harmonic transition-state theory on RPBE//rev-vdW-DF2 run on reaction Ru(dmbd)(CO)3* + O* → Ru(CO)3* + CH3C(CH2)C(CH2)(CH3)O* on Ru(10-11), dmbd: 2,3-dimethylbutadiene (remark: a much lower path may exist) finished: log10 k_fwd (s⁻¹ per site, unit coverages) at 200 °C = -6.5, log10 k_fwd (s⁻¹ per site, unit coverages) at 300 °C = -2.8, log10 k_fwd (s⁻¹ per site, unit coverages) at 400 °C = -0.2
harmonic transition-state theory on RPBE//rev-vdW-DF2 run on reaction Si2H6* + Br* → SiH3SiH2* + HBr* on Si-terminated C54-TiSi2(111) finished: log10 k_fwd (s⁻¹ per site, unit coverages) at 200 °C = 2.4, log10 k_fwd (s⁻¹ per site, unit coverages) at 300 °C = 4.2, log10 k_fwd (s⁻¹ per site, unit coverages) at 400 °C = 5.4, log10 kb (s⁻¹ per site, unit coverages) at 300 °C = 9.2
harmonic transition-state theory on rev-vdW-DF2 run on reaction Ni(dmap)2* → Ni(CH3N(CH3)CHCH(CH3)O)(dmap)* + H* on Si-terminated NiSi2(111), dmap: 1-dimethylamino-2-propoxide (remark: this method missed its lab check on barriers) finished: log10 kf(200 °C) in s⁻¹ = -6.4, log10 kf(300 °C) in s⁻¹ = -3.0, log10 kf(400 °C) in s⁻¹ = -0.6, log10 kb (s⁻¹ per site, unit coverages) at 300 °C = -17.3, base-10 logarithm of the reactive sticking coefficient at 300 °C = -9.0
harmonic transition-state theory on RPBE//rev-vdW-DF2 run on reaction Ru(cyclo[C(CHCH3)CHCHCHCH])* → Ru* + cyclo[C(CHCH3)CHCHCHCH]* on Ru/Si-terminated CsCl-type RuSi(110) finished: log10 kf(200 °C) in s⁻¹ = -9.7, log10 kf(300 °C) in s⁻¹ = -5.7, log10 kf(400 °C) in s⁻¹ = -2.9, log10 kb (s⁻¹ per site, unit coverages) at 300 °C = 6.5
harmonic transition-state theory on RPBE//rev-vdW-DF2 run on SiF2I(a) → SiF2(a) + I(a) on the Si-terminated (112) face of the tetragonal polymorph of WSi2 (remark: the saddle has no imaginary mode on a rigid slab; the surface itself rearranges) finished: log10 kf(200 °C) in s⁻¹ = 8.4, log10 kf(300 °C) in s⁻¹ = 9.0, log10 kf(400 °C) in s⁻¹ = 9.5, log10 kb (s⁻¹ per site, unit coverages) at 300 °C = 7.0
harmonic transition-state theory on optB88-vdW//rev-vdW-DF2 run on AlH(CH3)2Cl* → AlH(CH3)2* + Cl* on Al/Ir-terminated IrAl(110) (remark: the same calculation in rev-vdW-DF2 missed its lab check on barriers; a bond is so stretched that an adsorbate may be little more than its pieces) finished: log10 kf(200 °C) in s⁻¹ = 9.0, log10 kf(300 °C) in s⁻¹ = 9.7, log10 kf(400 °C) in s⁻¹ = 10.2, log10 kb (s⁻¹ per site, unit coverages) at 300 °C = 9.2
harmonic transition-state theory on r²SCAN+rVV10//rev-vdW-DF2 run on COH* → OH* + C* on O-precovered Rh(111) (6.0 O/nm²), 1.01 nm² of surface per periodic cell (remark: the same calculation in rev-vdW-DF2 missed its lab check on clean surfaces' barriers; the slab's lower magnetic state isn't used) finished: log10 kf(200 °C) in s⁻¹ = -7.5, log10 kf(300 °C) in s⁻¹ = -4.0, log10 kf(400 °C) in s⁻¹ = -1.5, log10 kb (s⁻¹ per site, unit coverages) at 300 °C = 5.1
harmonic transition-state theory on optB88-vdW//rev-vdW-DF2 run on reaction Al(CH3CH(CH2)CH3)3Cl* + NiCl* → Al(CH3CH(CH2)CH3)2Cl* + Ni(CH3CH(CH2)CH3)Cl* on Al/Ni-terminated NiAl(110) (remark: the same calculation in rev-vdW-DF2 missed its lab check on barriers; only an estimate, as no saddle converged) finished: log10 k_fwd (s⁻¹ per site, unit coverages) at 200 °C = 10.2, log10 k_fwd (s⁻¹ per site, unit coverages) at 300 °C = 10.7, log10 k_fwd (s⁻¹ per site, unit coverages) at 400 °C = 11.1, log10 kb (s⁻¹ per site, unit coverages) at 300 °C = 2.1
harmonic transition-state theory on optB88-vdW//rev-vdW-DF2 run on the reaction CH3N(CH2)CH2C(CH2)O* → CH2C(CH2)O* + CH3NCH2* on Cu(111) (remark: the same calculation in rev-vdW-DF2 missed its lab check on barriers) finished: log10 kf(200 °C) in s⁻¹ = 3.0, log10 kf(300 °C) in s⁻¹ = 4.9, log10 kf(400 °C) in s⁻¹ = 6.3, log10 kb (s⁻¹ per site, unit coverages) at 300 °C = 2.1
harmonic transition-state theory on optB88-vdW//rev-vdW-DF2 run on the reaction SiI3OCH(CH2N(CH3)2)(CH3)* → SiI2OCH(CH2N(CH3)2)(CH3)* + I* on Ni/Si-terminated NiSi(111) (remark: the same calculation in rev-vdW-DF2 missed its lab check on barriers; it probably has a faster way to split) finished: log10 kf(200 °C) in s⁻¹ = 10.5, log10 kf(300 °C) in s⁻¹ = 10.9, log10 kf(400 °C) in s⁻¹ = 11.2, log10 kb (s⁻¹ per site, unit coverages) at 300 °C = -1.9, base-10 logarithm of the reactive sticking coefficient at 300 °C = 0.0
harmonic transition-state theory on r²SCAN+rVV10//rev-vdW-DF2 run on loss of one H atom from adsorbed CH2 to the surface, forming CH* and H*, on Si-terminated Mo3Si(110) (remark: the same calculation in rev-vdW-DF2 missed its lab check on barriers) finished: log10 kf(200 °C) in s⁻¹ = 8.0, log10 kf(300 °C) in s⁻¹ = 8.9, log10 kf(400 °C) in s⁻¹ = 9.5, log10 kb (s⁻¹ per site, unit coverages) at 300 °C = 11.1
harmonic transition-state theory on RPBE//rev-vdW-DF2 run on SiHN(CH3)2* → N(CH3)2* + SiH* over the Si-terminated (011) facet of RhSi (MnP-type structure, b < a < c) finished: log10 kf(200 °C) in s⁻¹ = 10.1, log10 kf(300 °C) in s⁻¹ = 10.7, log10 kf(400 °C) in s⁻¹ = 11.2, log10 kb (s⁻¹ per site, unit coverages) at 300 °C = 10.5
harmonic transition-state theory on r²SCAN+rVV10//rev-vdW-DF2 run on the reaction Al(CH3CH(CH2)CH3)3F* → Al(CH3CH(CH2)CH3)2F* + CH3CH(CH2)CH3* on Al/Rh-terminated RhAl(110) (remark: the same calculation in rev-vdW-DF2 missed its lab check on barriers) finished: log10 kf(200 °C) in s⁻¹ = 5.0, log10 kf(300 °C) in s⁻¹ = 6.5, log10 kf(400 °C) in s⁻¹ = 7.5, log10 kb (s⁻¹ per site, unit coverages) at 300 °C = 0.4
harmonic transition-state theory on rev-vdW-DF2 run on CHC* → CH* + C* reaction on aluminum-terminated θ-CuAl2(001) (remark: this method missed its lab check on barriers; the surface itself rearranges) finished: log10 kf(200 °C) in s⁻¹ = 3.5, log10 kf(300 °C) in s⁻¹ = 5.2, log10 kf(400 °C) in s⁻¹ = 6.4
harmonic transition-state theory on optB88-vdW//rev-vdW-DF2 run on reaction Ni(EtCp)2* → Ni(EtCp)* + (EtCp)* on Ni-terminated δ-Ni2Si(100) (axes b < a < c) (remark: the same calculation in rev-vdW-DF2 missed its lab check on barriers; the path may rise further; only an estimate, as no saddle converged) finished: log10 kf(200 °C) in s⁻¹ = 4.7, log10 kf(300 °C) in s⁻¹ = 5.9, log10 kf(400 °C) in s⁻¹ = 6.8, log10 kb (s⁻¹ per site, unit coverages) at 300 °C = -14.6, base-10 logarithm of the reactive sticking coefficient at 300 °C = 0.0
harmonic transition-state theory on rev-vdW-DF2 run on reaction H2* → 2 H* on Si-terminated CoSi2(111) precovered with 2.0 Co(Cp) per nm², 1.49 nm² of surface per periodic cell (remark: this method missed its lab check on clean surfaces' barriers) finished: log10 kf(200 °C) in s⁻¹ = 1.6, log10 kf(300 °C) in s⁻¹ = 3.2, log10 kf(400 °C) in s⁻¹ = 4.4, log10 kb (s⁻¹ per site, unit coverages) at 300 °C = 1.9, decadic logarithm of the reactive sticking coefficient at 300 °C in the absence of blocking by the layer = -9.4
harmonic transition-state theory on rev-vdW-DF2 run on reaction Ni(dmap)* → Ni* + dmap* on Ni(111), dmap: 1-dimethylamino-2-propoxide (remark: this method missed its lab check on barriers; close to its periodic image, so may depend on the cell's size; no saddle, as the path falls straight to the products) finished: log10 kf(200 °C) in s⁻¹ = 3.9, log10 kf(300 °C) in s⁻¹ = 5.3, log10 kf(400 °C) in s⁻¹ = 6.2, log10 kb (s⁻¹ per site, unit coverages) at 300 °C = 8.6
harmonic transition-state theory on optB88-vdW//rev-vdW-DF2 run on reaction Mo(N(CH3)2)2* + H* → Mo(N(CH3)2)* + HN(CH3)2* on Si-terminated tetragonal MoSi2(112) (remark: the same calculation in rev-vdW-DF2 missed its lab check on barriers) finished: log10 k_fwd (s⁻¹ per site, unit coverages) at 200 °C = -5.7, log10 k_fwd (s⁻¹ per site, unit coverages) at 300 °C = -2.4, log10 k_fwd (s⁻¹ per site, unit coverages) at 400 °C = -0.1, log10 kb (s⁻¹ per site, unit coverages) at 300 °C = 4.3
harmonic transition-state theory on r²SCAN+rVV10//rev-vdW-DF2 run on CH3N(C)CH3* → CH3N(C)CH2* + H* on Co(0001) (remark: the same calculation in rev-vdW-DF2 missed its lab check on barriers) finished: log10 kf(200 °C) in s⁻¹ = -0.4, log10 kf(300 °C) in s⁻¹ = 1.7, log10 kf(400 °C) in s⁻¹ = 3.2, log10 kb (s⁻¹ per site, unit coverages) at 300 °C = 6.8
harmonic transition-state theory on optB88-vdW//rev-vdW-DF2 run on HI* + O* → OH* + I* on the mixed cobalt–silicon-terminated (100) surface of CoSi (remark: the same calculation in rev-vdW-DF2 missed its lab check on barriers) finished: log10 k_fwd (s⁻¹ per site, unit coverages) at 200 °C = 10.2, log10 k_fwd (s⁻¹ per site, unit coverages) at 300 °C = 10.6, log10 k_fwd (s⁻¹ per site, unit coverages) at 400 °C = 10.9, log10 kb (s⁻¹ per site, unit coverages) at 300 °C = 1.6
harmonic transition-state theory on r²SCAN+rVV10//rev-vdW-DF2 run on CH3N(CH2)CH3* + O* → CH3N(CH)CH3* + OH* on W(110) (remark: the same calculation in rev-vdW-DF2 missed its lab check on barriers) finished: log10 k_fwd (s⁻¹ per site, unit coverages) at 200 °C = -0.9, log10 k_fwd (s⁻¹ per site, unit coverages) at 300 °C = 1.5, log10 k_fwd (s⁻¹ per site, unit coverages) at 400 °C = 3.2, log10 kb (s⁻¹ per site, unit coverages) at 300 °C = 8.3
harmonic transition-state theory on RPBE//rev-vdW-DF2 run on reaction NbF5* + SiCl3* → NbF4* + SiCl3F* on the Si-terminated NbSi2(10-12) surface (remark: further bonds break past the saddle) finished: log10 k_fwd (s⁻¹ per site, unit coverages) at 200 °C = 10.6, log10 k_fwd (s⁻¹ per site, unit coverages) at 300 °C = 11.0, log10 k_fwd (s⁻¹ per site, unit coverages) at 400 °C = 11.4, log10 kb (s⁻¹ per site, unit coverages) at 300 °C = 0.5
harmonic transition-state theory on rev-vdW-DF2 run on reaction MoH2Cp2* + O* → MoH2(Cp)* + cyclo[CH(O)CHCHCHCH]* on Mo(110) precovered with 6.8 O per nm², 1.75 nm² of surface per periodic cell (remark: this method missed its lab check on clean surfaces' barriers; the saddle has no imaginary mode on a rigid slab; the barrier may be too low, as DFT didn't follow the whole path; DFT didn't follow the whole path; may be too fast, as any rise to the separated fragments isn't counted) finished: log10 k_fwd (s⁻¹ per site, unit coverages) at 200 °C = -1.1, log10 k_fwd (s⁻¹ per site, unit coverages) at 300 °C = 1.4, log10 k_fwd (s⁻¹ per site, unit coverages) at 400 °C = 3.1
harmonic transition-state theory on optB88-vdW//rev-vdW-DF2 run on dissociation of Al(N(CH3)2)Br2* into AlBr2* and N(CH3)2* on Al-terminated Al3Ta(110) (remark: the same calculation in rev-vdW-DF2 missed its lab check on barriers) finished: log10 kf(200 °C) in s⁻¹ = 1.9, log10 kf(300 °C) in s⁻¹ = 3.9, log10 kf(400 °C) in s⁻¹ = 5.3, log10 kb (s⁻¹ per site, unit coverages) at 300 °C = 8.7, base-10 logarithm of the reactive sticking coefficient at 300 °C = 0.0